Compound, Symmetry, System, Functional, Result
CoNi2Ga, P4/mmm, -, SCAN, electronic DOS in a window of about ±0.4 eV centered on the Fermi energy 0.549 states/eV per atom; DOS spin polarization near EF -43.97 %; maximum spin magnetic moment on a single atom 1.721 μB
Nb2V3Fe, R-3m, "osmium-for-iron substitution, sublattice concentration 1/4", LDA (VWN), electronic DOS in a window of about ±0.4 eV centered on the Fermi energy 1.055 states/eV per atom
pašavaite (Pd3Pb2Te2), -, "neutral vacant palladium site (9-fold site), 28 atoms per supercell", hybrid DFT (HSE06), electronic DOS in a window of about ±0.4 eV centered on the Fermi energy 0.262 states/eV per atom
PtB2, Pmmn, -, vdW-DF2, electronic DOS in a window of about ±0.4 eV centered on the Fermi energy 0.311 states/eV per atom